Simulation summary

gaseous GeHBr3, name: tribromogermane | ωB97X-D3(BJ) | Ge-H internuclear distance: 1.522 Å | distance between the central Ge atom and a coordinating Br atom: 2.271 Å | Br–Ge–Br valence angle: 109 ° | θ(Br–Ge–H): 110 °
first transition state in the aqueous oxidation of the Ge-H bond of GeF3-H by H2O2, 3 further explicit waters, etchant at 1 mol/L, multistep oxidation; at this point: 2 Ge-O bonds form | B3LYP-D4/C-PCM | d(Ge–H) for the bond to the leaving group: 1.518 Å | unsigned wavenumber of the imaginary mode: 95 cm^-1 | r(Ge–O, forming): 2.590 Å | angle θ between the incipient bond and the bond to the leaving group (LG): 178 °
gaseous GeH2(NMe2)2 | PBE0-D3(BJ) | d(Ge-H), centre to ligand: 1.539 Å | d(Ge-N), centre to ligand: 1.826 Å | q(Ge) of the central atom, IAO: 0.89 e | q_Bader(Ge), central atom: 1.81 e